Compound  Symmetry  Case  Method  Calculated band-gap energy [eV]
NaLiGa₈  No. 12  (010) surface plane, 6.3 Å film  AM05  0.00
Ba₂ZnCdO₂Se₂  No. 6  -  DFT-LDA  0.32